Formula; Symmetry; Case; Functional; Nearest-neighbour distance dNN of Pd (neighbour: Te), charge +1 [Å]
magnesium cadmium telluride (Mg3CdTe4); P-43m, cubic; Pd in an interstitial position (Pd_i), chemically ordered alloy; HSE06 hybrid DFT; 2.67